{"compound": "zinc blende indium monoantimonide", "space_group": "F-43m", "method": "r2SCAN meta-GGA", "empirically estimated Vickers hardness [GPa]": 3.411, "longitudinal sound speed in the polycrystalline material [km s⁻¹]": 3.644, "shear sound speed (polycrystalline) [km s⁻¹]": 2.013, "θD from the mean sound velocity [K]": 203.7, "measured": "Knoop hardness 223 kgf/mm², or 2.19 GPa (zincblende, 300 K), longitudinal speed of sound 3.66 km/s (298 K), transverse speed of sound 1.91 km/s (293 K), Debye temperature 204 K (sphalerite, 300 K)"}